Simulation summary

bare anatase TiO2(101), surface Ti atom (bonded to 5 O, and to F of the adsorbate; 0.6 Å below the adsorbate-free surface's top heavy atom) beside reacted SiF4 (split into F3Si (on O and Ti) and F (on Ti)), coverage 0.86 per nm² by r²SCAN ΔSCF on r²SCAN+rVV10 geometries (remark: its lab check passed, but had no case like this; other products may be lower; less sure, as electrons probably drifted into a level that the hole pulls down; less sure for a transition metal in a compound) => Ti 2p3/2 binding energy shift relative to the substrate peak 0.50 eV, core-hole screening contribution to the Ti 2p3/2 BE shift relative to the substrate signal 0.29 eV
bare TiN(100), surface Ti atom (bonded to 5 N, and to N of the adsorbate; 0.2 Å above the adsorbate-free surface's top heavy atom) beside the adsorbed product of the step Zr(NMe2)4 → Zr(NMe2)3* + NMe2*, coverage 0.86 per nm² by RPBE ΔSCF on r²SCAN+rVV10 geometries (remark: its lab check passed, but had no case like this; the program warned about the relaxation's electronic state; the product may have lower forms) => Ti 2p3/2 binding energy shift relative to the substrate peak 0.43 eV